Calculated properties

- hexagonal NbWS₂Se₂ in P-6m2, no. 187: GFN1-xTB (tight binding) electronic DOS in a window of about ±0.4 eV centered on the Fermi energy 0.584 states/eV per atom
- cubic CrReO₄ in P-43m, no. 215, N_{O}, doped with 12.5% nitrogen: DFT (PBEsol) (remark: doubtful: the moment doesn't fit the electron count, so bands are partly filled on this k-mesh) computed electronic gap between occupied and empty levels 0.000 eV